First-principles data

[one-shot HSE06 on r2SCAN+rVV10 orbitals and geometries] freestanding (111)-oriented Hf0.5Zr0.5O2 thin film 8 cation layers thick, cut from the ferroelectric orthorhombic Pca2_1 phase, P ∥ c, alternating Hf/Zr planes, unpassivated (remark: this method missed its lab check; the k-mesh can miss a band edge): ionisation energy (from the bulk band edge, polarization's positive face) = 6.50 eV, ionisation energy (from the bulk band edge, polarization's negative face) = 9.61 eV
[PBEsol (partly with r2SCAN force constants) + T-matrix and Boltzmann transport] GaP, Mg substitutional on Ga, -1 charge state, 1 × 10²⁰ defects per cm³, excluding phonon scattering by free carriers (remark: the same calculation in r2SCAN missed its lab check on dopants that give free carriers): lattice thermal conductivity at 300 K (with only the defect's mass change) = 70.5 W/(m K)
[r2SCAN meta-GGA] amorphous InGaZnO4 quenched at 3 K/ps, Zn atom (bonded to 4 O; 3.53 Å from the defect) at interstitial H (charge -1; as a hydroxyl; nearest metals Ga at 2.4 Å, In at 2.5 Å, Zn at 2.6 Å, In at 2.6 Å and Ga at 3.5 Å) (remark: such values missed their lab check; a learned potential made the glass; metals trap two of the electrons, and in HSE06 such forms are almost never as stable as charge +1; includes a lasting rearrangement of the glass): quadrupole coupling C_Q of ⁶⁷Zn = -24.6 MHz, field-gradient asymmetry η = 0.13
[transition-state theory with Eckart tunneling on ωB97M-V//ωB97X-D3(BJ)] formation of Ti(SiCl2F)F3 from TiF4 and SiCl2 via gas-phase insertion (remark: this method missed its lab check on rates; a lower saddle may exist; may be far slower at low pressure): log10 of the reaction probability per collision (100 °C, high-pressure limit) = -5.7, log10 of the reaction probability per collision (200 °C, high-pressure limit) = -5.5, log10 of the reaction probability per collision (300 °C, high-pressure limit) = -5.4, log10 of the reaction probability per collision (400 °C, high-pressure limit) = -5.3